DFT results

We ran PBEsol ΔSCF on r²SCAN+rVV10 geometries on a Hf atom (bonded to 4 O, and to 3 O of the surface) of intact adsorbed Hf(OMe)4 on amorphous HfO₂ with a surface OH density of 6.7 nm⁻² (θ = 0.84 nm⁻²) (remark: its lab check passed, but had no case like this; one small patch, and a learned potential made the glass; its calibration, in a metal, may not carry over; less sure for a transition metal in a compound) and found that its core-level Hf 4f7/2 binding energy (from the vacuum level of the adsorbate-free surface, calibrated to one measured line) is 20.87 eV.